Computed values

| Formula | Symmetry | Case | Method | Electronic density of states near the Fermi level (within about 0.4 eV) [states/eV per atom] |
|---|---|---|---|---|
| calcium indium oxide (Ca$_{3}$InO) | Pm$\bar{3}$m | Hf-for-Ca substitution (HfCa), 1 in 21 | r²SCAN+SOC | 0.448 |